Calculated properties

[r2SCAN+rVV10 on rescaled r2SCAN geometries] Al2Au (Fm-3m), B interstitial defect (B_i), B takes a site of Au and pushes that atom out, under 1 bar each of B2H6 and H2, if no compound forms (remark: not checked against measurements; the lowest interstitial has a host atom off its site, which may take a high barrier to reach): log10 of the boron solubility (atoms per host atom) at 100 °C = -27.9, log10 of the boron solubility (atoms per host atom) at 400 °C = -12.8, log10 of the boron solubility (atoms per host atom) at 800 °C = -5.6
[RPBE on rescaled r2SCAN geometries] Ni2Al3 (P-3m1), interstitial B, B takes a site of Ni and pushes that atom out, under 1 bar each of B2H6 and H2, if no compound forms (remark: not checked against measurements; the lowest interstitial has a host atom off its site, which may take a high barrier to reach; in the undisturbed crystal it would dissolve less, bind to vacancies more strongly and perhaps move faster; beyond the dilute limit, so only a formal value): log10 of the boron solubility (atoms per host atom) at 800 °C = -1.5
[r2SCAN] V2N (P-31m), B interstitial defect (B_i), under 1 bar each of B2H6 and H2, if no compound forms (remark: not checked against measurements; the lowest interstitial has a host atom off its site, which may take a high barrier to reach; in the undisturbed crystal it would dissolve less, bind to vacancies more strongly and perhaps move faster): log10 of the boron solubility (atoms per host atom) at 100 °C = -3.0
[PBEsol on rescaled r2SCAN geometries] Ti5Si3 (P6_3/mcm), B interstitial defect (B_i), under 1 bar each of B2H6 and H2, if no compound forms (remark: not checked against measurements; beyond the dilute limit, so only a formal value): log10 of the boron solubility (atoms per host atom) at 100 °C = 21.3, log10 of the boron solubility (atoms per host atom) at 400 °C = 13.7, log10 of the boron solubility (atoms per host atom) at 800 °C = 10.3